DFT results

## CaZr(SO4)3 in R3c
HSE results
theoretical bandgap: 5.91 eV

## LaNdAl6 in P-6m2
r²SCAN results
remark: 4f levels left out
theoretical bandgap: 0.00 eV

## Zr9SnO20 in C2/m
r²SCAN results
theoretical bandgap: 3.82 eV

## ordered Sn0.5Ge0.5O2 in P-421m
r2SCAN+rVV10 results
theoretical bandgap: 1.90 eV

## Hf7Zr8WO32 in I-42m
HSE results
theoretical bandgap: 2.82 eV

## Zn2AlO2N in Cmc21
DD-RSH-CAM with spin-orbit coupling results
theoretical bandgap: 4.45 eV

## Hf4Se in I-42d
r²SCAN results
theoretical bandgap: 0.00 eV

## Tl2Cu2Zr3Se8 in C2/m
HSE results
theoretical bandgap: 1.14 eV

## Rb3PbF6 in P21/c
HSE results
theoretical bandgap: 1.42 eV

## YWO4Br in P-1
HSE results
theoretical bandgap: 3.86 eV

## Ga4GeSb2Se in I-4
HSE results
theoretical bandgap: 0.89 eV

## SrAgAsO4 in Cmcm
HSE results
theoretical bandgap: 3.18 eV

## Cu2ScO4 in C2/c
r²SCAN results
theoretical bandgap: 0.36 eV

## LiCu7Ge8O8N8 in Cm
r2SCANh results
theoretical bandgap: 2.18 eV

## Sc10Sb3Te3 in P-62m
r2SCAN+rVV10 results
theoretical bandgap: 0.00 eV

## BiTe7S16 in R-3m
HSE06+D3 results
theoretical bandgap: 0.00 eV

## Si(CN2)2 in Pn-3m
HSE results
theoretical bandgap: 5.56 eV

## Hg8Cd7TiTe8S8 in P1
HSE results
theoretical bandgap: 0.31 eV

## FeBe12 in I4/mmm
r²SCAN results
theoretical bandgap: 0.00 eV

## InCrO3 in Pnma
HSE results
theoretical bandgap: 3.06 eV

## Sr3SbBO3 in P63/mmc
HSE results
theoretical bandgap: 2.95 eV

## olivine-type CaYGaO4 in Pnma
HSE results
theoretical bandgap: 5.38 eV

## Ba3H2As4O14 in C2/c
HSE results
theoretical bandgap: 5.65 eV

## MgCdO2 in P3m1
DD-RSH-CAM with spin-orbit coupling results
theoretical bandgap: 3.58 eV